Simulation summary

A gain peak (mostly the umbrella of CH3 bonded to Si) in the infrared difference spectrum (after less before, reacting groups only, field normal to the surface, 20 cm-1 line width) of the step SiH3CH3(g) → SiH2CH3* + H* (at an adatom and the nearest rest atom (bare Si and bare Si)) on clean Si(111)-2×2 with adatoms (1.5 nm² surface cell) was studied in r2SCAN+rVV10 (remark: the product may have lower forms), where its harmonic wavenumber equals 1261 cm⁻¹.

Within HSE06 at r2SCAN's lattice, C on Si's site next to N on O's site in alpha-quartz SiO2 (P3221) (charge -1, C1 symmetry, local vibrational mode: the 3rd highest of 4, in a phonon gap) (remark: its lab check passed, but had no case like this; the structure may be metastable in r2SCAN) is found to have a harmonic wavenumber of 991 cm⁻¹.